When an O atom (neighbours Zn at 1.94 Å (which has 4 O), Zn at 2.04 Å (4 O), Zn at 2.05 Å (5 O), In at 2.06 Å (5 O)) in amorphous indium-zinc oxide (1:5 In:Zn) (defect-free, melt-quenched sample 4, broadened by 1 eV, energy scale aligned to the experimental peak of ZnO) is calculated with r2SCAN with a full core hole (remark: such values missed their lab check; a learned potential made the glass), the onset of the O K-edge absorption (where the cross-section reaches 0.25 Mb) is 531.59 eV, the centroid of the O K-edge absorption (over 528 to 548 eV) is 538.60 eV, the peak energy of the O K-edge absorption (1st of 2 peaks) is 535.2 eV and the peak energy of the O K-edge absorption (2nd of 2 peaks) is 540.8 eV. When an O atom (neighbours Ga at 1.93 Å (which has 4 O), In at 2.11 Å (5 O), In at 2.21 Å (6 O), In at 2.24 Å (6 O)) in amorphous In-Ga oxide (In:Ga = 3:1) (defect-free, quenched sample 5, 1 eV broadening, energy scale calibrated to ZnO's measured peak) is calculated with r2SCAN with half a core hole (remark: such values missed their lab check; a learned potential made the glass), the onset of the O K-edge absorption (where the cross-section reaches 0.25 Mb) is 532.24 eV, the centroid of the O K-edge absorption (over 528 to 548 eV) is 538.55 eV, the peak energy of the O K-edge absorption (1st of 2 peaks) is 534.3 eV and the peak energy of the O K-edge absorption (2nd of 2 peaks) is 538.9 eV. When an O atom (neighbours Ga at 1.82 Å (which has 4 O), Zn at 1.87 Å (4 O), Zn at 1.95 Å (4 O)) in non-crystalline In–Ga–Zn oxide with [In]:[Ga]:[Zn] = 1:4:1 (defect-free, quenched sample 6, rearranged to a lower-energy structure, broadened by 1 eV, energy axis aligned to the experimental ZnO peak) is calculated with LAK with a full core hole on r2SCAN geometries (remark: such values missed their lab check; a learned potential made the glass), the onset of the O K-edge absorption (where the cross-section reaches 0.25 Mb) is 532.21 eV, the centroid of the O K-edge absorption (over 528 to 548 eV) is 538.30 eV and the peak energy of the O K-edge absorption (the only peak) is 535.8 eV. We ran r2SCAN with a full core hole on an O atom (neighbours In at 2.02 Å (which has 5 O), In at 2.08 Å (5 O), In at 2.12 Å (6 O)) in non-crystalline In–Ga–Zn oxide with [In]:[Ga]:[Zn] = 10:1:1 (defect-free, melt-quenched sample 7, broadened by 1 eV, energy scale aligned to the experimental peak of ZnO) (remark: such values missed their lab check; a learned potential made the glass) and found that its onset of the O K-edge absorption (where the cross-section reaches 0.25 Mb) is 531.29 eV, its centroid of the O K-edge absorption (over 528 to 548 eV) is 538.22 eV, its peak energy of the O K-edge absorption (1st of 3 peaks) is 533.7 eV, its peak energy of the O K-edge absorption (2nd of 3 peaks) is 536.4 eV and its peak energy of the O K-edge absorption (3rd of 3 peaks) is 538.8 eV.